We ran r2SCAN+rVV10 on amorphous titanium hafnium oxide (Ti0.78Hf0.22O2) (remark: a learned potential made the glass) and found that its mass density ρm is 5.29 g/cm^3.